We ran r²SCAN ΔSCF on r²SCAN+rVV10 geometries on a surface Zr atom (bonded to 6 O, and to F of the adsorbate; 1.5 Å below the adsorbate-free surface's top heavy atom; one of 2 alike) beside reacted ClF3 (split into ClF (on O) and 2 × F (on Zr)) on hydroxylated (-111) face of monoclinic-phase ZrO2 bearing 4.5 bridging OH groups per square nanometer (adsorbate coverage of 0.75 per nm²) (remark: its lab check passed, but had no case like this; its calibration, in a metal, may not carry over; other products may be lower; less sure for a transition metal in a compound) and found that its EB(Zr 3d5/2) (adsorbate-free surface E_vac = 0, calibrated to one experimental line) is 186.22 eV.
When a Zr atom (in Cl3Zr; bonded to 3 Cl, and to O of the surface) of reacted ZrCl4 (split into Cl3Zr (on O) and Cl (on Si)) on dried amorphous SiO2 surface with strained, exposed Si and a free OH density of 1.4 nm⁻² (adsorbate coverage of 0.69 per nm²) is calculated with r²SCAN ΔSCF on r²SCAN+rVV10 geometries (remark: its lab check passed, but had no case like this; one small patch, and a learned potential made the glass; the surface is metastable, as it has a lower form; its calibration, in a metal, may not carry over; other products may be lower; less sure for a transition metal in a compound), the EB(Zr 3d5/2) (adsorbate-free surface E_vac = 0, calibrated to one experimental line) is 188.51 eV.